{"compound": "Sn4CGe3", "space_group": "Amm2", "method": "revPBE", "remark": "doubtful: it includes the strain energy of another functional's geometry", "formation energy from the elements [eV atom⁻¹]": 0.39}
{"compound": "Ga3Al2P4As", "space_group": "R3m", "method": "DFT-LDA", "formation energy from the elements [eV atom⁻¹]": -0.48}
{"compound": "PdSeS", "space_group": "Pca21, No. 29", "method": "LAK", "remark": "doubtful: it includes the strain energy of another functional's geometry", "formation energy from the elements [eV atom⁻¹]": -0.31}
{"compound": "As2Sb2Se3Te3", "space_group": "Cm, No. 8", "method": "r2SCAN+D3(BJ)", "remark": "doubtful: it includes the strain energy of another functional's geometry", "formation energy from the elements [eV atom⁻¹]": -0.08}
{"compound": "GeBi2Sb2Se7", "space_group": "P-3m1, No. 164", "method": "rev-vdW-DF2", "formation energy from the elements [eV atom⁻¹]": -0.32}
{"compound": "KNiS6I", "space_group": "P312, No. 149", "method": "MACE-MPA-0 (machine-learned potential)", "remark": "doubtful: it relaxed to a cell whose proportions differ from the given one's by over 8%", "formation energy from the elements [eV atom⁻¹]": 0.05}
{"compound": "Ga2AlP3", "space_group": "I-4m2, No. 119", "method": "DFT (PBEsol)", "formation energy from the elements [eV atom⁻¹]": -0.46}
{"compound": "La2PbGeO6", "space_group": "P4/mmm, No. 123", "method": "MACE-MPA-0 (machine-learned potential)", "formation energy from the elements [eV atom⁻¹]": -2.03}
{"compound": "PtCuAl", "space_group": "F-43m, No. 216", "method": "DFT-LDA", "formation energy from the elements [eV atom⁻¹]": -0.27}
{"compound": "ordered W0.25Mo0.75N", "space_group": "P3m1, No. 156", "system": "P3m1 ordered phase, 12% dissimilar pairs", "method": "MACE-MPA-0 (machine-learned potential)", "formation energy from the elements [eV atom⁻¹]": -0.37}
{"compound": "GaNbO4", "space_group": "P-4m2", "method": "DFT (r2SCAN)", "formation energy from the elements [eV atom⁻¹]": -2.46}
{"compound": "lanthanum aluminium oxide", "space_group": "P3m1, No. 156", "method": "rSCAN", "remark": "doubtful: it includes the strain energy of another functional's geometry", "formation energy from the elements [eV atom⁻¹]": -3.05, "experimental value": "La2Al2O6 (R-3c): formation enthalpy -3588 kJ/mol (298 K)"}
{"compound": "NdTaFe4", "space_group": "P-3m1, No. 164", "method": "DFT (PBE)", "formation energy from the elements [eV atom⁻¹]": 0.01}
{"compound": "Cd2Zn2S3Se", "space_group": "Pm, No. 6", "method": "DFT (PBE)", "formation energy from the elements [eV atom⁻¹]": -0.66}
{"compound": "Ga4BAs2Sb3", "space_group": "R3m, No. 160", "method": "DFT (PBEsol)", "formation energy from the elements [eV atom⁻¹]": 0.00}
{"compound": "stishovite (silicon(IV) oxide)", "method": "DFT (PBE)", "remark": "doubtful: it includes the strain energy of another functional's geometry", "formation energy from the elements [eV atom⁻¹]": -2.56, "experimental value": "formation enthalpy -874.4 kJ/mol, or -3.0207 eV/atom (stishovite, 298 K)"}